First-principles data

PBEsol gives GaPt2Y (P6_3/mmc, hexagonal) an incompressibility of 146 GPa.
HISS predicts that a neutral Rh-site vacancy in Rh2MgSi (Cmcm, orthorhombic) (calculated in a cell of 24 atoms) has a density of electronic states g(E) within roughly 0.4 eV on either side of the Fermi level of 0.327 states/eV per atom.